Q: What does r²SCAN give for a Ga atom (bonded to 5 O at 1.85 to 2.12 Å) in amorphous-phase InGaZnO₄ (melt-quench model no. 3, without defects) (remark: such values missed their lab check; a learned potential made the glass)?
A: The gallium-71 quadrupolar coupling C_Q is 16.5 MHz and the EFG tensor asymmetry is 0.44.